Calculated properties

When cyclo[C(CH3)(O)CHCHCHCH] adsorbed on Rh(211) is calculated with rev-vdW-DF2, the net Bader charge of the adsorbate is -0.55 e, the ΔΦ_ads at an area of 1.07 nm² per adsorbate is -0.68 eV and the highest harmonic wavenumber of the adsorbate is 3063 cm-1.
When (CH3)3CN(ads) on Cl-precovered Mo(110) with an Cl areal density of 7.1 × 10^14 cm⁻² (1.12 nm² cell) is calculated with rev-vdW-DF2, the net Bader charge of the adsorbate is -0.83 e, the ΔWF on adsorption is -0.33 eV and the highest harmonic wavenumber of the adsorbate is 3070 cm-1.
We ran r2SCAN+rVV10 on CH3COOH(ads) on clean Ir(111) (coverage 0.98 per nm², intact) and found that its net Bader charge of the adsorbate is 0.04 e and its adsorbate-induced work-function shift, Δφ is -1.15 eV.
When EtSH adsorbed on bare Si(100), with buckled dimers (p(2×2)) (coverage 0.85 per nm², intact) is calculated with r2SCAN+rVV10 (remark: at best metastable, as a reacted form is lower in r2SCAN+rVV10), the net Bader charge of the adsorbate is -0.02 e and the shift in the local vacuum level above the surface upon adsorption is -0.73 eV.
We ran rev-vdW-DF2 on Ru(cyclo[CCHCHCHCH])(C2H5)(CO)2 adsorbed on Ru(10-11) (remark: a ligand is bound by another atom than usual; a pose with a barely broken bond is lower; some starts fell apart, so it may be short-lived) and found that its net Bader charge of the adsorbate is -1.38 e, its ΔΦ_ads at an area of 1.59 nm² per adsorbate is -0.45 eV and its highest harmonic wavenumber of the adsorbate is 3061 cm-1.
We ran rev-vdW-DF2 on NH2 adsorbed on Si-terminated C54-TiSi2(111) and found that its net Bader charge of the adsorbate is -0.73 e, its ΔΦ_ads at an area of 1.36 nm² per adsorbate is -0.38 eV and its highest harmonic wavenumber of the adsorbate is 3453 cm-1.
When AlCl3 on fluorinated wurtzite ZnO(0001) (5.6 bridging F/nm²) (coverage 0.92 per nm², intact) is calculated with r2SCAN+rVV10 (remark: partly dissociated, with a bond stretched by over 18%; the slab has an unscreened polarization field; at best metastable, as a reacted form is lower in r2SCAN+rVV10; a bond of the surface opens), the net Bader charge of the adsorbate is 0.34 e and the shift in the local vacuum level above the surface upon adsorption is 1.04 eV.
We ran rev-vdW-DF2 on cyclic CH2CH2CHCHCH adsorbed on Si-terminated CoSi2(111) and found that its net Bader charge of the adsorbate is -0.88 e, its ΔΦ_ads at an area of 1.12 nm² per adsorbate is -0.79 eV and its highest harmonic wavenumber of the adsorbate is 3005 cm-1.
When acetic acid adsorbed on β-Si3N4(0001) with 6.0 OH and 6.0 NH per nm² (coverage 0.67 per nm², intact) is calculated with r2SCAN+rVV10 (remark: the surface is metastable, as it has a lower form), the net Bader charge of the adsorbate is 0.01 e and the shift in the local vacuum level above the surface upon adsorption is -0.60 eV.
When CH2F2 adsorbed on bare monoclinic ZrO2(-111) (coverage 0.75 per nm², intact) is calculated with r2SCAN+rVV10, the net Bader charge of the adsorbate is -0.02 e and the shift in the local vacuum level above the surface upon adsorption is -0.53 eV.
We ran r2SCAN+rVV10 on adsorbed N2 on a bare β-Ga2O3 (010) surface (coverage 0.73 per nm², intact) (remark: the surface is metastable, as it has a lower form) and found that its net Bader charge of the adsorbate is 0.02 e and its shift in the local vacuum level above the surface upon adsorption is -0.26 eV.
We ran r2SCAN+rVV10 on AlMe2Cl adsorbed on fluorinated monoclinic HfO2(-111), with 18.3 F per nm² (coverage 0.76 per nm², intact) (remark: the surface is metastable, as it has a lower form; a bond of the surface opens) and found that its net Bader charge of the adsorbate is 0.18 e and its shift in the local vacuum level above the surface upon adsorption is 0.02 eV.
When BuOH adsorbed on α-cristobalite SiO2(101) with 2.4 OSiMe3 and 2.4 OH per nm² (coverage 0.61 per nm², intact) is calculated with r2SCAN+rVV10 (remark: one of several forms of this termination), the net Bader charge of the adsorbate is 0.02 e and the shift in the local vacuum level above the surface upon adsorption is -0.04 eV.
We ran rev-vdW-DF2 on Pt(cod) adsorbed on Pt(111) (cod: 1,5-cyclooctadiene) and found that its net Bader charge of the adsorbate is 0.50 e, its ΔΦ_ads at an area of 1.29 nm² per adsorbate is -1.50 eV and its highest harmonic wavenumber of the adsorbate is 3034 cm-1.
When CH3CH(CH2)NCHCNC* on the Ni-terminated δ-Ni2Si(100) surface (axes b < a < c) is calculated with rev-vdW-DF2, the net Bader charge of the adsorbate is -1.25 e, the ΔΦ_ads at an area of 1.05 nm² per adsorbate is -0.58 eV and the highest harmonic wavenumber of the adsorbate is 3022 cm-1.
We ran rev-vdW-DF2 on CCCC(CF)O adsorbed on Al-terminated θ-CuAl2(001) (remark: the surface itself rearranges) and found that its net Bader charge of the adsorbate is -4.00 e, its ΔΦ_ads at an area of 1.46 nm² per adsorbate is 0.40 eV and its highest harmonic wavenumber of the adsorbate is 1917 cm-1.
We ran r2SCAN+rVV10 on BCl2 adsorbed on the hydroxylated α-Al2O3 (0001) surface (15.3 bridging OH nm⁻²) (coverage 0.73 per nm², intact) and found that its net Bader charge of the adsorbate is 0.05 e, its shift in the local vacuum level above the surface upon adsorption is 1.06 eV and its adsorbate spin magnetic moment from Hirshfeld partitioning (absolute value) is 0.80 Bohr magnetons.
We ran rev-vdW-DF2 on SiCl adsorbed on Co/Si-terminated CoSi(100) precovered with 16.2 Si per nm² (1.17 nm² cell) (remark: the surface itself rearranges; the layer rearranges into a lower form than its reference; an adsorbed state may be short-lived; the layer is metastable) and found that its net Bader charge of the adsorbate is 0.02 e, its ΔWF on adsorption is 0.35 eV and its highest harmonic wavenumber of the adsorbate is 512 cm-1.
We ran r2SCAN+rVV10 on EtOH adsorbed on bare β-Mo2N(001) (coverage 0.69 per nm², intact) (remark: the surface is metastable, as it has a lower form) and found that its net Bader charge of the adsorbate is -0.02 e and its adsorbate-induced work-function shift, Δφ is -0.56 eV.
We ran rev-vdW-DF2 on Ta((CH3)3CN)(HN(CH3)2)(N(CH3)2)2(NH) adsorbed on N-terminated ε-TaN(10-11) and found that its net Bader charge of the adsorbate is -0.65 e, its ΔΦ_ads at an area of 1.96 nm² per adsorbate is -1.12 eV and its highest harmonic wavenumber of the adsorbate is 3339 cm-1.
We ran r2SCAN+rVV10 on atomic H adsorbed on chlorinated rutile TiO2(110), with 2.6 terminal Cl and 2.6 bridging Cl per nm² (coverage 0.87 per nm²) (remark: a self-trapped state could be lower; the gap nearly closes, so it's sensitive to the cell and method) and found that its net Bader charge of the adsorbate is 0.63 e, its shift in the local vacuum level above the surface upon adsorption is -0.35 eV and its adsorbate spin magnetic moment from Hirshfeld partitioning (absolute value) is 0.00 Bohr magnetons.
We ran rev-vdW-DF2 on Al(Me-amd)Cl adsorbed on Al/Co-terminated CoAl(110) (Me-amd: N,N'-dimethylacetamidinate) and found that its net Bader charge of the adsorbate is 0.55 e, its ΔΦ_ads at an area of 0.91 nm² per adsorbate is -1.23 eV and its highest harmonic wavenumber of the adsorbate is 3051 cm-1.
When the ring species cyclo[CH2CH2CHCHCH] adsorbed on Si-terminated IrSi(011), axes ordered b < a < c is calculated with rev-vdW-DF2, the net Bader charge of the adsorbate is -1.23 e, the ΔΦ_ads at an area of 1.57 nm² per adsorbate is -0.29 eV and the highest harmonic wavenumber of the adsorbate is 2991 cm-1.
We ran r2SCAN+rVV10 on ZnEt2 adsorbed on bare Cu2O(111) (coverage 0.81 per nm², intact) (remark: at best metastable, as a reacted form is lower in r2SCAN+rVV10) and found that its net Bader charge of the adsorbate is 0.15 e and its shift in the local vacuum level above the surface upon adsorption is -0.40 eV.
When Ni(iPr-amd)2 adsorbed on Al/Ni-terminated NiAl(110) precovered with 7.3 CH3 per nm² (1.64 nm² cell, iPr-amd: N,N'-diisopropylacetamidinate) is calculated with rev-vdW-DF2, the net Bader charge of the adsorbate is 0.06 e, the ΔWF on adsorption is -0.64 eV and the highest harmonic wavenumber of the adsorbate is 3074 cm-1.
We ran rev-vdW-DF2 on adsorbed CH3NCH2O on Cu(111) and found that its net Bader charge of the adsorbate is -0.92 e, its ΔΦ_ads at an area of 0.9 nm² per adsorbate is -0.49 eV and its highest harmonic wavenumber of the adsorbate is 2933 cm-1.
We ran rev-vdW-DF2 on CHC/t-WSi2(112) (Si-terminated) and found that its net Bader charge of the adsorbate is -2.32 e, its ΔΦ_ads at an area of 1.24 nm² per adsorbate is -0.09 eV and its highest harmonic wavenumber of the adsorbate is 3005 cm-1.
We ran rev-vdW-DF2 on CNH adsorbed on the Si-terminated TiSi(210) surface (b < c < a) and found that its net Bader charge of the adsorbate is -1.39 e, its ΔΦ_ads at an area of 0.97 nm² per adsorbate is -0.23 eV and its highest harmonic wavenumber of the adsorbate is 3306 cm-1.
We ran r2SCAN+rVV10 on EtOH adsorbed on bare GaN(10-10) (coverage 1.01 per nm², intact) (remark: at best metastable, as a reacted form is lower in r2SCAN+rVV10) and found that its net Bader charge of the adsorbate is -0.03 e and its shift in the local vacuum level above the surface upon adsorption is -0.54 eV.
When CH3CH* on mixed Ru/Si-terminated RuSi(110) (CsCl structure) is calculated with rev-vdW-DF2, the net Bader charge of the adsorbate is -0.89 e, the ΔΦ_ads at an area of 0.97 nm² per adsorbate is -0.38 eV and the highest harmonic wavenumber of the adsorbate is 2995 cm-1.
We ran rev-vdW-DF2 on cyclo[CH(SiH)CHCHCHCH] adsorbed on Sc/Si-terminated ScSi(010) (axes c < a < b) (remark: the program warned about an electronic state) and found that its net Bader charge of the adsorbate is -0.87 e, its ΔΦ_ads at an area of 1.16 nm² per adsorbate is 0.09 eV and its highest harmonic wavenumber of the adsorbate is 3107 cm-1.
We ran r2SCAN+rVV10 on HfCl4 on Ge(110) whose top Ge atoms each carry one H (coverage 0.74 per nm², intact) and found that its net Bader charge of the adsorbate is -0.03 e and its shift in the local vacuum level above the surface upon adsorption is 0.19 eV.